additional zinc atom in the amorphous Si4O5N2 matrix, charge 0, mean over cells | r2SCAN (remark: a learned potential made the glass) | Bader charge of Zn (at the transition state of migration) 0.15 e | net spin moment (at the transition state of migration) 0 μB | distance from Zn to its nearest atom (at the transition state of migration) 2.54 Å | strain energy of the glass (at the transition state of migration) 0.38 eV
MgO (space group Fm-3m), decohesion between adjacent (210) planes, cut between atomic planes 0.94 Å apart, with Mg and O outermost on both sides | r2SCAN | rigid separation energy (at a rigid opening of 0.15 Å) 0.148 J/m² | rigid separation energy (at a rigid opening of 0.3 Å) 0.487 J/m² | rigid separation energy (at a rigid opening of 0.45 Å) 0.908 J/m² | rigid separation energy (at a rigid opening of 0.51 Å) 1.085 J/m² | rigid separation energy (at a rigid opening of 0.6 Å) 1.349 J/m² | rigid separation energy (at a rigid opening of 0.8 Å) 1.907 J/m²